Formula, Space group, System, Functional, Volume [Å³ per atom]
Y2Cr3O12, I-4, no spin, r²SCAN+U, 24.9